CNH2/Co(0001) / rev-vdW-DF2 / d_min(C–Co), adsorbate C to surface Co 1.86 Å / C-N bond length of the adsorbed species 1.35 Å / N-H bond length of the adsorbed species 1.02 Å